formula	symmetry	system	theory	remark	result
wurtzite GaN	P63mc	Li–O defect pair (LiGa–ON), defect charge of -1	DFT (r2SCAN)	such values missed their lab check, which had only other elements	initial-state E_B(defective) − E_B(pristine) for Ga 2p, averaged over 2 atoms 2.4 Å from the defect center -0.03 eV; Ga 2p initial-state CLS (binding-energy scale, perfect-crystal reference) of one atom at a distance of 2.5 Å from the defect centre -0.02 eV; Ga 2p initial-state CLS (binding-energy scale, perfect-crystal reference) of one atom at a distance of 3.3 Å from the defect centre -0.63 eV; initial-state E_B(defective) − E_B(pristine) for Ga 2p, averaged over 2 atoms 3.8 Å from the defect center -0.65 eV; initial-state E_B(defective) − E_B(pristine) for Ga 2p, averaged over 2 atoms 4.0 Å from the defect center -0.66 eV
amorphous In-Ga-Zn oxide (In:Ga:Zn = 1:2:1)	-	O atom (bonded to 1 In and 2 Ga; to 2 In and 2 Ga without the defect; 3.71 Å from the defect) at interstitial H (charge -1; as a hydroxyl; nearest metals Ga at 2.4 Å, Ga at 2.4 Å, In at 2.8 Å, Ga at 2.9 Å and Ga at 3.0 Å)	DFT (r2SCAN)	not checked against measurements; a learned potential made the glass; it may ionize in a larger cell; metals trap two of the electrons, and in HSE06 such forms are almost never as stable as charge +1; includes a lasting rearrangement of the glass; without the cell's charged background, about 0.2 eV higher per unit of positive charge; with the core hole its sign may differ	initial-state ΔBE(O 1s) vs. the O mean in the defect-free film 0.34 eV; defect-induced initial-state shift in the O 1s binding energy of the same atom -0.33 eV
silylated SiO2 (α-cristobalite, (101) face) with 2.4 –OSi(CH₃)₃ and 2.4 residual OH per nm²	-	Sn atom (bonded to 4 Cl, and to O of the surface) of intact adsorbed SnCl4, coverage 0.61 × 10¹⁴ cm⁻²	PBEsol ΔSCF on r²SCAN+rVV10 geometries	not checked against measurements; one of several forms of this termination; less sure, as electrons probably drifted into a level that the hole pulls down	Sn 3d5/2 chemical shift referenced to the tin atom bonded to 4 Cl in the free SnCl4 molecule -1.83 eV
hydroxylated (-111) surface of monoclinic HfO2, bearing 2.3 terminal and 2.3 bridging OH groups per square nanometre	-	reaction O-Ti(OiPr)3* + H2O → O-Ti(OH)(OiPr)2* + iPrOH (co-reactant's ligand exchange; following O-H* + Ti(OiPr)4 → O-Ti(OiPr)3* + iPrOH; the grafted Ti is bonded to two O of the surface), surface supercell of 1.31 nm²	r²SCAN+rVV10	this method missed its lab check on barriers; the barrier may be largely the molecule's release from another site	activation barrier relative to the adsorbed state 1.55 eV; relative energy of the transition state (zero = separated reactants) 0.24 eV; activation energy of the reverse reaction starting from the adsorbed products 0.09 eV
GeSe2 glass	-	one triplet O2 molecule, at the migration bottleneck of one glass model, centred 2.47 Å from the nearest atom before gas insertion, tightest contact 3.01 Å from guest O to host Se	rev-vdW-DF2 on r²SCAN+rVV10 geometries	not checked against measurements; a learned potential made the glass; the search can miss sites where the gas takes an electron or reacts; the top is approximate, as no saddle converged	energy barrier for permeation from the gas phase to the highest saddle point on the most favourable path through the glass 0.43 eV; migration energy E_m (deepest site to the peak of the lowest-barrier path across the glass) 0.69 eV
an O vacancy holding one H in amorphous In-W oxide (In:W = 5:1)	-	mean over sites, Fermi level at the conduction band minimum, against ½O2 and ½H2	HSE06 (relaxed in HSE06)	a learned potential made the glass; not checked against measurements; single trapped electrons weren't searched, and may be lower in hybrids	E^f (q = +1) 3.30 eV
amorphous oxide with a metal composition of In:Ga:Zn = 2:1:2	-	In atom (bonded to 6 O; 3.95 Å from the defect) at two interstitial H from a split H2 (charge 0; as one H on metal and a hydroxyl; the metals nearest to either H are Zn at 1.6 Å, In at 2.7 Å, In at 2.8 Å, Zn at 2.8 Å and In at 3.1 Å)	DFT (r2SCAN)	such values missed their lab check, which had only other elements; a learned potential made the glass	C_Q (e²qQ/h) of ¹¹⁵In 169 MHz; electric-field-gradient (EFG) asymmetry η 0.73
aqueous [SiO2(C9H6NO)(OH)]²⁻	-	tetrahedral, singlet, ligand bound by 1 phenolic O; ligand, in any protonation state: 8-hydroxyquinolinate	B3LYP-D4/C-PCM with no outer waters	-	max. harmonic vib. freq. 3815 cm^-1